{"compound": "LiBiS2", "space_group": "Fd-3m", "method": "r2SCAN", "remark": "without LO-TO splitting", "maximum zone-center phonon frequency (no LO-TO splitting) [cm⁻¹]": 261}
{"compound": "Ca2BeSiF2", "space_group": "P63/mmc, no. 194", "method": "r2SCAN", "remark": "without LO-TO splitting", "maximum zone-center phonon frequency (no LO-TO splitting) [cm⁻¹]": 584}
{"compound": "Zn8(NH2)8ClF7", "space_group": "P1, no. 1", "method": "r2SCAN", "remark": "without LO-TO splitting", "maximum zone-center phonon frequency (no LO-TO splitting) [cm⁻¹]": 3537}
{"compound": "CuMo2O7", "space_group": "C2, no. 5", "method": "r2SCAN", "remark": "without LO-TO splitting", "maximum zone-center phonon frequency (no LO-TO splitting) [cm⁻¹]": 994}